Simulation summary

compound; space group; functional; volume [Å^3/atom]
monoclinic Ga3Mg2Pd2; C2/m, no. 12; DFT-r2SCAN; 17.0
hexagonal InPd3; P63/mmc, no. 194; r2SCAN+SOC; 16.0